Relaxed structures from a DFT study of a neutral N atom on Ge's site in clean Ge(001)-2×1, strained by −3.0% in its plane

They can include metastable forms and reference structures, such as a clean host or a free molecule. Learned potentials proposed many of the starting structures, and made any amorphous part.

A slab (Ge111H16N), relaxed in r2SCAN+rVV10 with the first 32 atoms held:
128
Lattice="10.975 0 0 0 10.975 0 0 0 32.5" pbc="T T F"
H 3.304 0.56 6
H 8.791 0.56 6
H 4.928 2.184 6
H 10.415 2.184 6
H 0.56 3.304 6
H 6.047 3.304 6
H 2.184 4.928 6
H 7.671 4.928 6
H 3.304 6.047 6
H 8.791 6.047 6
H 4.928 7.671 6
H 10.415 7.671 6
H 0.56 8.791 6
H 6.047 8.791 6
H 2.184 10.415 6
H 7.671 10.415 6
Ge 4.116 1.372 7.026
Ge 9.603 1.372 7.026
Ge 1.372 4.116 7.026
Ge 6.859 4.116 7.026
Ge 4.116 6.859 7.026
Ge 9.603 6.859 7.026
Ge 1.372 9.603 7.026
Ge 6.859 9.603 7.026
Ge 0 0 8.47
Ge 5.487 0 8.47
Ge 2.744 2.744 8.47
Ge 8.231 2.744 8.47
Ge 0 5.487 8.47
Ge 5.487 5.487 8.47
Ge 2.744 8.231 8.47
Ge 8.231 8.231 8.47
Ge 1.372 1.372 9.908
Ge 6.86 1.372 9.907
Ge 4.116 4.116 9.907
Ge 9.604 4.115 9.903
Ge 1.372 6.86 9.907
Ge 6.859 6.859 9.915
Ge 4.115 9.604 9.903
Ge 9.602 9.602 9.907
Ge 5.489 2.745 11.348
Ge 10.973 2.745 11.346
Ge 2.745 5.489 11.348
Ge 10.973 8.23 11.348
Ge 2.745 10.973 11.346
Ge 8.23 10.973 11.348
Ge 8.238 5.481 11.352
Ge 5.481 8.238 11.352
Ge 4.116 1.372 12.787
Ge 9.602 1.372 12.788
Ge 1.372 4.116 12.787
Ge 6.865 4.109 12.796
Ge 4.109 6.865 12.796
Ge 9.611 6.852 12.795
Ge 1.372 9.602 12.788
Ge 6.852 9.611 12.795
Ge 0.006 0.006 14.228
Ge 5.483 0.015 14.246
Ge 2.743 2.743 14.226
Ge 8.228 2.725 14.245
Ge 0.015 5.484 14.246
Ge 5.498 5.499 14.225
Ge 2.725 8.228 14.245
Ge 8.223 8.223 14.218
Ge 4.123 4.124 15.65
Ge 9.597 9.597 15.643
Ge 1.376 1.376 15.678
Ge 6.854 1.372 15.716
Ge 9.608 4.104 15.672
Ge 1.372 6.854 15.716
Ge 6.863 6.863 15.685
Ge 4.103 9.609 15.671
Ge 2.742 0.004 17.125
Ge 0.003 2.742 17.125
Ge 5.481 2.795 17.133
Ge 2.794 5.481 17.133
Ge 8.242 5.478 17.113
Ge 5.477 8.242 17.113
Ge 10.921 8.23 17.121
Ge 8.229 10.921 17.121
Ge 9.588 1.34 18.531
Ge 4.13 1.393 18.548
Ge 1.393 4.13 18.547
Ge 1.34 9.588 18.531
Ge 6.866 4.163 18.602
Ge 9.563 6.85 18.6
Ge 4.163 6.867 18.602
Ge 6.849 9.563 18.6
Ge 5.526 0.049 19.989
Ge 8.222 2.712 19.965
Ge 2.773 2.774 19.982
Ge 0.049 5.526 19.989
Ge 2.712 8.223 19.965
Ge 10.899 10.9 19.975
Ge 5.636 5.636 20.145
Ge 8.069 8.069 20.123
N 6.869 6.87 21.248
Ge 9.559 4.172 21.321
Ge 4.172 9.56 21.321
Ge 1.338 1.34 21.361
Ge 6.882 1.393 21.5
Ge 4.149 4.149 21.502
Ge 1.392 6.883 21.501
Ge 9.527 9.528 21.499
Ge 8.009 5.668 22.487
Ge 5.667 8.009 22.488
Ge 10.932 2.771 22.782
Ge 2.77 10.934 22.781
Ge 8.26 0.012 22.959
Ge 5.475 2.74 22.958
Ge 2.74 5.475 22.958
Ge 0.011 8.26 22.96
Ge 6.774 4.355 24.199
Ge 9.543 6.748 24.172
Ge 4.355 6.773 24.2
Ge 6.748 9.543 24.172
Ge 4.162 1.244 24.351
Ge 9.729 1.324 24.395
Ge 1.244 4.162 24.351
Ge 1.324 9.729 24.394
Ge 8.879 3.492 24.989
Ge 3.492 8.88 24.989
Ge 2.074 2.074 25.179
Ge 7.511 7.511 25.165
Ge 10.491 5.169 25.83
Ge 5.17 10.492 25.83
Ge 0.408 0.408 26.047
Ge 5.823 5.822 26.001

A slab (Ge111H16N), relaxed in r2SCAN+rVV10 with the first 32 atoms held:
128
Lattice="10.975 0 0 0 10.975 0 0 0 32.5" pbc="T T F"
H 3.304 0.56 6
H 8.791 0.56 6
H 4.928 2.184 6
H 10.415 2.184 6
H 0.56 3.304 6
H 6.047 3.304 6
H 2.184 4.928 6
H 7.671 4.928 6
H 3.304 6.047 6
H 8.791 6.047 6
H 4.928 7.671 6
H 10.415 7.671 6
H 0.56 8.791 6
H 6.047 8.791 6
H 2.184 10.415 6
H 7.671 10.415 6
Ge 4.116 1.372 7.026
Ge 9.603 1.372 7.026
Ge 1.372 4.116 7.026
Ge 6.859 4.116 7.026
Ge 4.116 6.859 7.026
Ge 9.603 6.859 7.026
Ge 1.372 9.603 7.026
Ge 6.859 9.603 7.026
Ge 0 0 8.47
Ge 5.487 0 8.47
Ge 2.744 2.744 8.47
Ge 8.231 2.744 8.47
Ge 0 5.487 8.47
Ge 5.487 5.487 8.47
Ge 2.744 8.231 8.47
Ge 8.231 8.231 8.47
Ge 1.372 1.372 9.908
Ge 6.859 1.372 9.907
Ge 4.117 4.116 9.907
Ge 9.604 4.115 9.903
Ge 1.372 6.859 9.907
Ge 6.859 6.859 9.915
Ge 4.115 9.604 9.903
Ge 9.602 9.602 9.907
Ge 5.489 2.745 11.348
Ge 10.974 2.746 11.346
Ge 2.745 5.489 11.348
Ge 10.973 8.23 11.348
Ge 2.746 10.974 11.346
Ge 8.23 10.973 11.348
Ge 8.238 5.481 11.351
Ge 5.481 8.238 11.352
Ge 4.117 1.372 12.788
Ge 9.603 1.372 12.787
Ge 1.372 4.116 12.788
Ge 6.867 4.107 12.795
Ge 4.108 6.867 12.795
Ge 9.61 6.853 12.796
Ge 1.372 9.603 12.786
Ge 6.854 9.61 12.796
Ge 0.001 0 14.226
Ge 5.491 0.019 14.245
Ge 2.738 2.737 14.228
Ge 8.235 2.728 14.246
Ge 0.019 5.491 14.245
Ge 5.496 5.495 14.218
Ge 2.729 8.235 14.246
Ge 8.22 8.22 14.225
Ge 4.122 4.121 15.643
Ge 9.595 9.595 15.649
Ge 1.368 1.367 15.678
Ge 6.865 1.372 15.717
Ge 9.616 4.11 15.671
Ge 1.372 6.865 15.716
Ge 6.856 6.855 15.685
Ge 4.11 9.615 15.671
Ge 2.74 0.002 17.126
Ge 0.002 2.74 17.125
Ge 5.488 2.797 17.122
Ge 2.798 5.489 17.12
Ge 8.242 5.476 17.113
Ge 5.477 8.242 17.113
Ge 10.924 8.238 17.133
Ge 8.238 10.923 17.133
Ge 9.59 1.35 18.547
Ge 4.131 1.402 18.532
Ge 1.404 4.131 18.53
Ge 1.351 9.589 18.548
Ge 6.87 4.155 18.6
Ge 4.157 6.869 18.6
Ge 9.556 6.852 18.602
Ge 6.852 9.555 18.603
Ge 5.495 0.03 19.967
Ge 8.193 2.693 19.989
Ge 2.818 2.819 19.975
Ge 0.033 5.496 19.964
Ge 2.696 8.192 19.989
Ge 10.945 10.945 19.984
Ge 5.65 5.649 20.122
Ge 8.084 8.082 20.145
N 6.852 6.847 21.247
Ge 9.547 4.159 21.318
Ge 4.159 9.545 21.324
Ge 1.404 1.406 21.364
Ge 6.836 1.35 21.502
Ge 4.19 4.191 21.499
Ge 1.35 6.837 21.5
Ge 9.569 9.57 21.504
Ge 8.052 5.707 22.485
Ge 5.712 8.049 22.489
Ge 10.945 2.787 22.784
Ge 2.784 10.947 22.784
Ge 8.243 0.004 22.961
Ge 5.458 2.732 22.959
Ge 2.73 5.458 22.959
Ge 0.003 8.243 22.96
Ge 6.969 4.178 24.168
Ge 9.363 6.941 24.198
Ge 4.17 6.974 24.173
Ge 6.945 9.363 24.202
Ge 3.991 1.419 24.396
Ge 9.553 1.502 24.354
Ge 1.42 3.99 24.398
Ge 1.495 9.559 24.355
Ge 10.227 4.837 24.994
Ge 4.837 10.224 24.988
Ge 0.668 0.674 25.183
Ge 6.203 6.21 25.163
Ge 8.542 3.229 25.832
Ge 3.223 8.551 25.832
Ge 2.34 2.337 26.049
Ge 7.896 7.893 26.001

A slab (Ge111H16N), relaxed in r2SCAN+rVV10 with the first 32 atoms held:
128
Lattice="10.975 0 0 0 10.975 0 0 0 32.5" pbc="T T F"
H 3.304 0.56 6
H 8.791 0.56 6
H 4.928 2.184 6
H 10.415 2.184 6
H 0.56 3.304 6
H 6.047 3.304 6
H 2.184 4.928 6
H 7.671 4.928 6
H 3.304 6.047 6
H 8.791 6.047 6
H 4.928 7.671 6
H 10.415 7.671 6
H 0.56 8.791 6
H 6.047 8.791 6
H 2.184 10.415 6
H 7.671 10.415 6
Ge 4.116 1.372 7.026
Ge 9.603 1.372 7.026
Ge 1.372 4.116 7.026
Ge 6.859 4.116 7.026
Ge 4.116 6.859 7.026
Ge 9.603 6.859 7.026
Ge 1.372 9.603 7.026
Ge 6.859 9.603 7.026
Ge 0 0 8.47
Ge 5.487 0 8.47
Ge 2.744 2.744 8.47
Ge 8.231 2.744 8.47
Ge 0 5.487 8.47
Ge 5.487 5.487 8.47
Ge 2.744 8.231 8.47
Ge 8.231 8.231 8.47
Ge 1.374 1.374 9.902
Ge 6.861 1.366 9.912
Ge 4.109 4.119 9.913
Ge 9.612 4.112 9.907
Ge 1.37 6.857 9.908
Ge 6.856 6.867 9.906
Ge 4.117 9.605 9.902
Ge 9.601 9.602 9.908
Ge 2.747 0.003 11.336
Ge 5.489 2.746 11.345
Ge 8.228 5.484 11.33
Ge 10.972 8.228 11.348
Ge 0.02 2.747 11.354
Ge 2.725 5.483 11.364
Ge 5.49 8.25 11.352
Ge 8.226 10.957 11.362
Ge 4.116 1.373 12.78
Ge 9.614 1.369 12.772
Ge 1.37 4.109 12.842
Ge 6.865 4.12 12.78
Ge 9.591 6.848 12.778
Ge 4.111 6.872 12.773
Ge 1.377 9.607 12.773
Ge 6.853 9.601 12.838
Ge 0.009 -0.001 14.213
Ge 8.249 2.746 14.207
Ge 5.484 5.501 14.203
Ge 2.749 8.247 14.217
Ge 5.482 0.046 14.263
Ge 2.786 2.732 14.268
Ge 10.919 5.481 14.258
Ge 8.219 8.174 14.257
Ge 1.361 6.863 15.626
Ge 9.6 9.591 15.626
Ge 1.374 1.366 15.673
Ge 6.881 1.44 15.694
Ge 4.184 4.133 15.697
Ge 9.541 4.098 15.735
Ge 6.832 6.795 15.73
Ge 4.118 9.616 15.675
Ge 2.73 5.488 17.048
Ge 2.772 0.031 17.119
Ge 0.005 2.74 17.116
Ge 5.482 8.236 17.117
Ge 10.929 8.188 17.056
Ge 8.234 10.966 17.054
Ge 5.675 2.925 17.231
Ge 8.04 5.304 17.277
Ge 9.518 1.411 18.509
Ge 4.195 1.464 18.535
Ge 1.393 4.134 18.528
N 6.835 4.094 18.467
Ge 4.143 6.775 18.502
Ge 9.551 6.815 18.541
Ge 1.343 9.57 18.513
Ge 6.883 9.62 18.527
Ge 5.663 5.288 19.737
Ge 7.987 2.876 19.757
Ge 10.933 0.008 19.945
Ge 5.495 0.016 19.95
Ge 2.792 2.793 19.975
Ge 0.014 5.503 19.96
Ge 2.711 8.144 19.951
Ge 8.283 8.282 19.977
Ge 9.499 4.111 21.221
Ge 6.883 6.785 21.222
Ge 1.383 1.376 21.303
Ge 4.082 9.584 21.283
Ge 6.814 1.421 21.416
Ge 4.227 4.129 21.409
Ge 1.35 6.838 21.484
Ge 9.635 9.634 21.484
Ge 10.888 2.714 22.647
Ge 5.46 8.159 22.626
Ge 8.233 5.495 22.734
Ge 2.742 10.964 22.735
Ge 8.218 0.037 22.893
Ge 2.793 5.479 22.887
Ge 5.49 2.747 22.97
Ge 0.004 8.237 22.962
Ge 1.392 3.963 24.208
Ge 6.875 9.437 24.199
Ge 3.97 1.417 24.337
Ge 9.541 1.507 24.313
Ge 7.02 4.07 24.342
Ge 9.451 6.929 24.33
Ge 4.091 6.98 24.294
Ge 1.52 9.546 24.343
Ge 0.675 0.68 25.115
Ge 10.302 4.819 25.1
Ge 6.195 6.183 25.148
Ge 4.798 10.269 25.098
Ge 2.309 2.393 25.919
Ge 8.652 3.136 25.989
Ge 7.831 7.916 25.954
Ge 3.152 8.584 25.968

A slab (Ge111H16N), relaxed in r2SCAN+rVV10 with the first 32 atoms held:
128
Lattice="10.975 0 0 0 10.975 0 0 0 32.5" pbc="T T F"
H 3.304 0.56 6
H 8.791 0.56 6
H 4.928 2.184 6
H 10.415 2.184 6
H 0.56 3.304 6
H 6.047 3.304 6
H 2.184 4.928 6
H 7.671 4.928 6
H 3.304 6.047 6
H 8.791 6.047 6
H 4.928 7.671 6
H 10.415 7.671 6
H 0.56 8.791 6
H 6.047 8.791 6
H 2.184 10.415 6
H 7.671 10.415 6
Ge 4.116 1.372 7.026
Ge 9.603 1.372 7.026
Ge 1.372 4.116 7.026
Ge 6.859 4.116 7.026
Ge 4.116 6.859 7.026
Ge 9.603 6.859 7.026
Ge 1.372 9.603 7.026
Ge 6.859 9.603 7.026
Ge 0 0 8.47
Ge 5.487 0 8.47
Ge 2.744 2.744 8.47
Ge 8.231 2.744 8.47
Ge 0 5.487 8.47
Ge 5.487 5.487 8.47
Ge 2.744 8.231 8.47
Ge 8.231 8.231 8.47
Ge 1.371 1.371 9.892
Ge 6.852 1.404 9.924
Ge 4.114 4.114 9.901
Ge 9.57 4.125 9.919
Ge 1.404 6.852 9.924
Ge 6.86 6.86 9.894
Ge 4.125 9.57 9.918
Ge 9.605 9.604 9.899
Ge 8.227 0.008 11.328
Ge 10.969 2.749 11.315
Ge 0.008 8.227 11.328
Ge 2.749 10.969 11.315
Ge 5.485 2.805 11.391
Ge 2.805 5.485 11.391
Ge 8.167 5.49 11.381
Ge 5.489 8.167 11.381
Ge 6.853 9.601 12.75
Ge 4.113 1.366 12.752
Ge 9.575 1.413 12.753
Ge 1.365 4.113 12.751
Ge 9.601 6.853 12.75
Ge 1.413 9.575 12.753
Ge 6.692 4.29 12.945
Ge 4.29 6.692 12.946
Ge 0.015 0.015 14.178
Ge 2.81 2.81 14.172
Ge 8.18 2.804 14.21
N 5.496 5.496 14.186
Ge 10.963 5.476 14.191
Ge 2.804 8.18 14.21
Ge 8.163 8.163 14.17
Ge 5.476 10.963 14.191
Ge 4.313 4.314 15.42
Ge 6.676 6.675 15.463
Ge 1.412 1.412 15.634
Ge 6.86 1.362 15.607
Ge 1.361 6.861 15.607
Ge 9.576 9.577 15.585
Ge 9.606 4.108 15.653
Ge 4.109 9.606 15.653
Ge 5.508 2.82 16.956
Ge 2.82 5.51 16.956
Ge 8.163 5.473 17.022
Ge 5.474 8.163 17.022
Ge 10.965 8.241 17.024
Ge 8.241 10.968 17.024
Ge 2.742 0.014 17.088
Ge 0.014 2.742 17.088
Ge 4.141 1.45 18.441
Ge 1.451 4.141 18.44
Ge 9.577 6.883 18.442
Ge 6.885 9.578 18.441
Ge 9.594 1.342 18.496
Ge 6.843 4.091 18.503
Ge 4.093 6.843 18.504
Ge 1.342 9.593 18.495
Ge 5.547 0.059 19.865
Ge 8.225 2.723 19.928
Ge 2.774 2.774 19.922
Ge 5.44 5.439 19.942
Ge 0.06 5.546 19.865
Ge 2.722 8.226 19.928
Ge 8.248 8.249 19.922
Ge 10.93 10.929 19.953
Ge 9.646 4.142 21.248
Ge 4.137 9.651 21.248
Ge 1.367 1.373 21.279
Ge 6.846 6.852 21.281
Ge 6.885 1.377 21.443
Ge 1.378 6.883 21.443
Ge 4.098 4.095 21.47
Ge 9.579 9.577 21.467
Ge 2.756 0.014 22.696
Ge 0.005 2.76 22.697
Ge 8.255 5.497 22.685
Ge 5.488 8.257 22.685
Ge 5.496 2.733 22.928
Ge 2.734 5.492 22.927
Ge 0.002 8.229 22.939
Ge 8.23 10.974 22.939
Ge 4.175 1.225 24.316
Ge 9.757 1.329 24.3
Ge 1.231 4.165 24.313
Ge 6.836 4.254 24.28
Ge 9.656 6.712 24.316
Ge 4.26 6.824 24.284
Ge 6.717 9.646 24.312
Ge 1.34 9.752 24.295
Ge 2.065 2.056 25.117
Ge 8.934 3.435 25.119
Ge 7.544 7.536 25.118
Ge 3.444 8.924 25.119
Ge 5.868 5.858 25.934
Ge 0.391 0.381 25.959
Ge 10.601 5.107 25.983
Ge 5.116 10.592 25.982

A slab (Ge111H16N), relaxed in r2SCAN+rVV10 with the first 32 atoms held:
128
Lattice="10.975 0 0 0 10.975 0 0 0 32.5" pbc="T T F"
H 3.304 0.56 6
H 8.791 0.56 6
H 4.928 2.184 6
H 10.415 2.184 6
H 0.56 3.304 6
H 6.047 3.304 6
H 2.184 4.928 6
H 7.671 4.928 6
H 3.304 6.047 6
H 8.791 6.047 6
H 4.928 7.671 6
H 10.415 7.671 6
H 0.56 8.791 6
H 6.047 8.791 6
H 2.184 10.415 6
H 7.671 10.415 6
Ge 4.116 1.372 7.026
Ge 9.603 1.372 7.026
Ge 1.372 4.116 7.026
Ge 6.859 4.116 7.026
Ge 4.116 6.859 7.026
Ge 9.603 6.859 7.026
Ge 1.372 9.603 7.026
Ge 6.859 9.603 7.026
Ge 0 0 8.47
Ge 5.487 0 8.47
Ge 2.744 2.744 8.47
Ge 8.231 2.744 8.47
Ge 0 5.487 8.47
Ge 5.487 5.487 8.47
Ge 2.744 8.231 8.47
Ge 8.231 8.231 8.47
Ge 1.371 1.371 9.892
Ge 6.851 1.405 9.924
Ge 4.114 4.114 9.9
Ge 9.571 4.124 9.918
Ge 1.405 6.85 9.924
Ge 6.86 6.86 9.894
Ge 4.124 9.571 9.918
Ge 9.605 9.605 9.899
Ge 8.226 0.008 11.327
Ge 10.968 2.748 11.316
Ge 0.008 8.226 11.327
Ge 2.748 10.968 11.316
Ge 5.484 2.805 11.392
Ge 2.805 5.484 11.392
Ge 8.168 5.489 11.379
Ge 5.489 8.168 11.379
Ge 9.601 6.852 12.748
Ge 6.852 9.601 12.748
Ge 4.111 1.366 12.752
Ge 9.573 1.412 12.753
Ge 1.366 4.111 12.752
Ge 1.412 9.572 12.753
Ge 6.694 4.29 12.945
Ge 4.29 6.694 12.945
Ge 0.003 0.003 14.176
Ge 2.801 2.801 14.177
Ge 8.187 2.811 14.212
N 5.49 5.489 14.185
Ge 10.969 5.482 14.188
Ge 2.811 8.187 14.212
Ge 8.154 8.154 14.167
Ge 5.482 10.97 14.188
Ge 4.304 4.304 15.422
Ge 6.666 6.665 15.454
Ge 1.399 1.398 15.631
Ge 6.864 1.367 15.607
Ge 1.367 6.864 15.607
Ge 9.566 9.566 15.586
Ge 9.615 4.116 15.653
Ge 4.117 9.615 15.653
Ge 5.501 2.814 16.958
Ge 2.813 5.501 16.957
Ge 8.156 5.471 17.016
Ge 5.471 8.155 17.015
Ge 10.962 8.236 17.022
Ge 8.235 10.962 17.022
Ge 2.736 0.01 17.087
Ge 0.01 2.735 17.087
Ge 4.13 1.448 18.441
Ge 1.449 4.13 18.441
Ge 9.565 6.885 18.439
Ge 6.886 9.564 18.439
Ge 9.582 1.342 18.493
Ge 6.843 4.081 18.5
Ge 4.082 6.843 18.499
Ge 1.343 9.582 18.494
Ge 5.503 0.015 19.846
Ge 0.015 5.503 19.846
Ge 8.186 2.683 19.941
Ge 2.801 2.801 19.939
Ge 5.466 5.466 19.922
Ge 2.684 8.185 19.941
Ge 8.277 8.276 19.936
Ge 10.954 10.954 19.935
Ge 9.612 4.106 21.249
Ge 4.104 9.614 21.249
Ge 1.388 1.39 21.276
Ge 6.868 6.87 21.276
Ge 6.826 1.319 21.436
Ge 1.32 6.825 21.436
Ge 4.141 4.14 21.469
Ge 9.622 9.621 21.469
Ge 2.746 -0.001 22.695
Ge 10.973 2.749 22.696
Ge 8.24 5.481 22.68
Ge 5.48 8.243 22.681
Ge 5.487 2.722 22.924
Ge 2.724 5.486 22.925
Ge 10.97 8.218 22.936
Ge 8.219 10.969 22.937
Ge 3.968 1.408 24.309
Ge 9.552 1.519 24.298
Ge 1.414 3.965 24.311
Ge 7.014 4.054 24.283
Ge 9.451 6.889 24.305
Ge 4.057 7.013 24.282
Ge 6.895 9.448 24.307
Ge 1.52 9.549 24.299
Ge 0.685 0.683 25.107
Ge 10.28 4.786 25.125
Ge 6.165 6.163 25.079
Ge 4.791 10.275 25.125
Ge 2.356 2.35 25.971
Ge 8.602 3.117 25.97
Ge 7.83 7.824 25.96
Ge 3.119 8.6 25.971

A slab (Ge111H16N), relaxed in r2SCAN+rVV10 with the first 32 atoms held:
128
Lattice="10.975 0 0 0 10.975 0 0 0 32.5" pbc="T T F"
H 3.304 0.56 6
H 8.791 0.56 6
H 4.928 2.184 6
H 10.415 2.184 6
H 0.56 3.304 6
H 6.047 3.304 6
H 2.184 4.928 6
H 7.671 4.928 6
H 3.304 6.047 6
H 8.791 6.047 6
H 4.928 7.671 6
H 10.415 7.671 6
H 0.56 8.791 6
H 6.047 8.791 6
H 2.184 10.415 6
H 7.671 10.415 6
Ge 4.116 1.372 7.026
Ge 9.603 1.372 7.026
Ge 1.372 4.116 7.026
Ge 6.859 4.116 7.026
Ge 4.116 6.859 7.026
Ge 9.603 6.859 7.026
Ge 1.372 9.603 7.026
Ge 6.859 9.603 7.026
Ge 0 0 8.47
Ge 5.487 0 8.47
Ge 2.744 2.744 8.47
Ge 8.231 2.744 8.47
Ge 0 5.487 8.47
Ge 5.487 5.487 8.47
Ge 2.744 8.231 8.47
Ge 8.231 8.231 8.47
Ge 1.374 1.37 9.904
Ge 6.859 1.373 9.91
Ge 4.116 4.117 9.91
Ge 9.602 4.114 9.903
Ge 1.371 6.86 9.91
Ge 6.861 6.857 9.905
Ge 4.115 9.604 9.903
Ge 9.604 9.603 9.909
Ge 2.746 0.001 11.348
Ge 0 2.741 11.341
Ge 8.231 5.482 11.348
Ge 5.487 8.23 11.341
Ge 8.231 0 11.354
Ge 5.489 2.748 11.358
Ge 2.743 5.489 11.356
Ge 0 8.233 11.357
Ge 4.115 1.371 12.794
Ge 9.607 1.376 12.789
Ge 1.365 4.109 12.786
Ge 6.863 4.12 12.804
Ge 4.119 6.866 12.791
Ge 9.6 6.852 12.791
Ge 1.377 9.608 12.796
Ge 6.853 9.597 12.786
Ge 0.003 0.007 14.24
Ge 2.732 2.739 14.237
Ge 8.245 2.746 14.246
Ge 5.487 5.499 14.245
Ge 10.974 5.479 14.236
Ge 2.756 8.242 14.243
Ge 8.215 8.214 14.231
Ge 5.488 10.971 14.236
Ge 9.599 9.585 15.646
Ge 1.366 1.378 15.699
Ge 6.874 1.358 15.668
Ge 4.107 4.116 15.663
Ge 9.606 4.123 15.702
Ge 1.389 6.847 15.66
Ge 6.844 6.869 15.71
Ge 4.12 9.617 15.7
Ge 5.484 2.736 17.086
Ge 2.755 5.493 17.129
Ge 10.97 8.209 17.082
Ge 8.241 10.942 17.108
Ge 2.74 0.009 17.155
Ge 0.012 2.761 17.162
Ge 8.216 5.484 17.154
Ge 5.482 8.255 17.174
Ge 9.599 1.34 18.544
Ge 1.346 9.568 18.536
Ge 4.134 1.403 18.57
Ge 1.394 4.149 18.603
Ge 6.814 4.093 18.559
Ge 4.097 6.869 18.6
Ge 9.613 6.871 18.56
Ge 6.879 9.625 18.614
Ge 5.485 0.042 20.043
Ge 8.159 2.655 19.967
Ge 2.822 2.811 20.045
Ge 5.49 5.493 20.035
Ge 10.956 5.503 20.043
Ge 2.665 8.21 20.044
Ge 8.285 8.243 20.049
Ge 0.014 10.953 19.993
Ge 9.577 3.996 21.331
Ge 1.465 1.33 21.353
Ge 4.137 9.553 21.392
Ge 6.957 6.795 21.452
Ge 9.612 9.657 21.508
Ge 6.821 1.404 21.57
Ge 4.105 4.227 21.578
Ge 1.287 6.878 21.562
Ge 0.005 2.623 22.744
Ge 5.47 8.123 22.803
Ge 2.881 0.055 22.851
Ge 8.228 5.248 22.923
Ge 10.92 8.303 23.05
Ge 8.174 10.934 23.003
Ge 5.64 3.007 23.065
Ge 2.665 5.553 23.074
N 6.885 4.263 23.937
Ge 1.2 4.035 24.309
Ge 9.376 1.571 24.357
Ge 4.146 6.909 24.446
Ge 6.793 9.448 24.354
Ge 1.505 9.67 24.408
Ge 4.027 1.667 24.501
Ge 9.317 7.115 24.54
Ge 9.988 4.901 25.06
Ge 0.572 0.846 25.2
Ge 4.732 10.402 25.179
Ge 7.92 3.414 25.548
Ge 6.045 5.494 25.462
Ge 7.494 7.691 26.027
Ge 2.225 2.548 26.062
Ge 3.153 8.643 26.063

A slab (Ge111H16N, net moment 1 μB), relaxed in r2SCAN+rVV10 with the first 32 atoms held:
128
Lattice="10.975 0 0 0 10.975 0 0 0 32.5" pbc="T T F"
H 3.304 0.56 6
H 8.791 0.56 6
H 4.928 2.184 6
H 10.415 2.184 6
H 0.56 3.304 6
H 6.047 3.304 6
H 2.184 4.928 6
H 7.671 4.928 6
H 3.304 6.047 6
H 8.791 6.047 6
H 4.928 7.671 6
H 10.415 7.671 6
H 0.56 8.791 6
H 6.047 8.791 6
H 2.184 10.415 6
H 7.671 10.415 6
Ge 4.116 1.372 7.026
Ge 9.603 1.372 7.026
Ge 1.372 4.116 7.026
Ge 6.859 4.116 7.026
Ge 4.116 6.859 7.026
Ge 9.603 6.859 7.026
Ge 1.372 9.603 7.026
Ge 6.859 9.603 7.026
Ge 0 0 8.47
Ge 5.487 0 8.47
Ge 2.744 2.744 8.47
Ge 8.231 2.744 8.47
Ge 0 5.487 8.47
Ge 5.487 5.487 8.47
Ge 2.744 8.231 8.47
Ge 8.231 8.231 8.47
Ge 1.372 1.372 9.904
Ge 6.86 1.372 9.912
Ge 4.115 4.115 9.91
Ge 9.604 4.115 9.902
Ge 1.372 6.86 9.912
Ge 6.859 6.859 9.904
Ge 4.115 9.604 9.902
Ge 9.603 9.603 9.911
Ge 2.744 -0.001 11.341
Ge -0.001 2.744 11.341
Ge 8.232 5.487 11.34
Ge 5.487 8.233 11.34
Ge 8.232 -0.001 11.357
Ge 5.487 2.745 11.356
Ge 2.745 5.487 11.356
Ge -0.001 8.232 11.357
Ge 4.111 1.366 12.79
Ge 9.609 1.378 12.792
Ge 1.366 4.111 12.79
Ge 6.866 4.123 12.791
Ge 4.123 6.866 12.791
Ge 9.597 6.852 12.791
Ge 1.378 9.609 12.792
Ge 6.852 9.597 12.791
Ge 0.013 0.013 14.236
Ge 2.736 2.736 14.231
Ge 8.235 2.75 14.234
Ge 5.507 5.507 14.235
Ge 10.964 5.477 14.235
Ge 2.75 8.235 14.234
Ge 8.22 8.22 14.232
Ge 5.476 10.964 14.235
Ge 4.122 4.122 15.638
Ge 9.602 9.602 15.644
Ge 1.377 1.377 15.707
Ge 6.858 1.367 15.656
Ge 9.598 4.113 15.7
Ge 1.367 6.858 15.656
Ge 6.867 6.867 15.72
Ge 4.113 9.598 15.7
Ge 5.486 2.753 17.076
Ge 2.752 5.486 17.076
Ge 10.967 8.234 17.085
Ge 8.234 10.967 17.085
Ge 10.967 2.744 17.156
Ge 8.244 5.487 17.168
Ge 5.487 8.244 17.168
Ge 2.744 10.967 17.156
Ge 4.144 1.399 18.55
Ge 1.399 4.143 18.55
Ge 9.585 1.329 18.566
Ge 6.838 4.085 18.563
Ge 4.085 6.838 18.563
Ge 9.642 6.887 18.584
Ge 1.328 9.585 18.567
Ge 6.887 9.642 18.583
Ge 5.552 0.096 20.021
Ge 2.741 2.74 19.984
Ge 8.205 2.694 19.999
Ge 5.444 5.445 19.997
Ge 0.096 5.552 20.021
Ge 2.694 8.205 19.999
Ge 8.266 8.266 20.021
Ge 10.925 10.925 20.043
Ge 9.66 4.092 21.292
Ge 6.848 6.847 21.349
Ge 4.092 9.66 21.292
Ge 1.358 1.358 21.393
Ge 4.081 4.081 21.488
Ge 6.894 1.407 21.613
Ge 1.407 6.894 21.613
Ge 9.59 9.59 21.594
Ge 8.308 5.468 22.682
Ge 5.467 8.307 22.682
Ge 10.973 2.761 22.797
Ge 2.761 10.973 22.797
Ge 5.433 2.782 23.033
Ge 2.782 5.432 23.033
Ge 10.956 8.223 23.102
Ge 8.223 10.956 23.104
Ge 6.766 4.426 24.298
Ge 4.427 6.764 24.298
Ge 4.169 1.22 24.423
Ge 9.695 1.427 24.426
Ge 1.217 4.171 24.424
Ge 9.54 6.684 24.396
Ge 6.68 9.542 24.396
Ge 1.428 9.694 24.425
N 6.062 6.061 24.947
Ge 2.047 2.049 25.218
Ge 8.842 3.576 25.331
Ge 3.576 8.84 25.329
Ge 7.382 7.384 25.433
Ge 0.391 0.389 26.047
Ge 10.611 5.191 26.079
Ge 5.187 10.613 26.08
